{"compound": "CrB(010) contact on NiO(100)", "method": "r2SCAN+rVV10 with HSE06 band edges", "remark": "this method failed a lab check: a barrier's change between two metals on one substrate", "Schottky barrier Φn [eV]": 1.50, "Schottky barrier Φp [eV]": 3.13}
{"compound": "Fm-3m ZrB12(110) on Fm-3m Al(111)", "method": "r2SCAN+rVV10", "minimum distance across the interface d_min [Å]": 2.19}